compound, symmetry, case, functional, remark, result
cubic Dy2O3, -, silver at an interstitial site, r2SCAN with HSE06 band edges, a lower state may be missing; less sure for a partly filled d or f shell; the carriers may be the host's own; the host's gap may be too narrow, double donor level (+2/+1) above Ev 1.06 eV; double donor level (+2/+1) below Ec 4.39 eV
HfO2, Pca2_1, "hydrogen-hydrogen pair (H_i–H_i), charge -2, C1 symmetry, local vibrational mode: the 3rd highest of 6", DFT-r2SCAN, -, "change in harmonic vibrational wavenumber upon substituting deuterium for both hydrogen atoms in the defect -391.7 cm⁻¹; harmonic frequency ratio r = ω(H,H)/ω(D,D) for the doubly deuterated defect 1.389"